Computed values

Within TASK, a vacant O site with 2 N occupying 2 adjacent O sites, near the amorphous HfO2/amorphous In2O3 interface (5.4 Å into the amorphous HfO2 from interface 1) (remark: one site in one model; a metastable level in HSE06; involves a charge at which two N have bonded as N2 or its anion; the defect moves or rebonds away from this site; includes a wider rearrangement of the stack; an unsure charge correction; the same calculation in HSE06 missed its lab check) is found to have a (+5/+4) charge transition level above the VBM of amorphous In2O3 of 1.51 eV.